Computed values

Hf5C2 (space group P63/mmc) by DFT (r2SCAN) => volumetric mass density 12.63 g/cm^3, decomposition energy ΔEd (compound minus competing phases) 48 meV per atom, cohesive energy (E_coh) 7.34 eV/atom, density of states at the Fermi level 0.56 per eV per atom
cubic Cu6MgO8 (space group Fm-3m) by PBEsol+DMFT at 600 K => percentage of magnetic-ion-derived states at the poorer edge of the DMFT gap Eg, reported as 0 if Eg is zero or set by a wide band 0.00 %
trigonal Au3IrOF4 (space group P-3) by DFT (r2SCAN) => cell volume per atom 14.9 A^3/atom
monoclinic SrCoPd (space group P21/m) by DFT (r2SCAN) => formation energy -0.34 eV/atom
Cu2FeGaTe4 (space group I-42m) by r2SCAN+rVV10 => magnetic moment per atom 0.00 Bohr magnetons per atom
orthorhombic GeRu2O7 (space group C2221) by r2SCAN+rVV10 => formation energy -1.32 eV/atom
YCu3Sb3 (space group P4/nmm) by r2SCAN+rVV10 => cell volume per atom 21.3 A^3/atom
hexagonal YPd4Ga3 (space group P63/mmc), (10-16) face by DFT (r2SCAN) => surface energy per unit area 1.19 J m⁻²